Simulation summary

When an added F atom (bonded to 5 Ti at 2.17 to 2.38 Å; 2.3 Å into the electrode from the electrode's outer plane) at interstitial F (2.3 Å into the electrode from the electrode's outer plane) in a stack of sandwich of non-crystalline HfO$_{2}$ between TiN(001) slabs (oxygen content raised by 5.2 atoms per nm²) is calculated with LAK ΔSCF on r2SCAN geometries (remark: atoms' shifts narrowly missed their lab check; one small model of the interface; the stack has a lower, rebuilt form; includes a wider rearrangement of the stack; atoms move off their sites; a lower structure may be missing), the F 1s core-electron binding energy (CEBE) from the Fermi level, with one-line calibration to experiment is 686.62 eV.

When an unsupported (110) film with a thickness of 3.05 nm, made of nickel disilicide in #225 (at 300 K, for charge transport in the [001] direction in a slab of 16 atomic planes) is calculated with r²SCAN (remark: not checked against measurements), the ballistic-limit G/W (chemical potential shift Δμ = -0.2 eV) is 16.6 G₀/nm, the ballistic-limit G/W (chemical potential shift Δμ = -0.1 eV) is 18.0 G₀/nm, the ballistic-limit G/W (chemical potential shift Δμ = +0.1 eV) is 20.0 G₀/nm and the ballistic-limit G/W (chemical potential shift Δμ = +0.2 eV) is 21.6 G₀/nm.